DFT results

## orthorhombic LaNiGa2 [Cmmm], (131)-oriented surface
RPBE results
remark: on (131), nearest to Ga
DFT-RPBE N2 dissociation barrier starting from the gas-phase molecule: 0.68 eV
RPBE energy barrier for N2 dissociation from the molecularly adsorbed state: 1.04 eV
transition-state energy E_TS for dissociative adsorption of N2 with the RPBE functional: 0.68 eV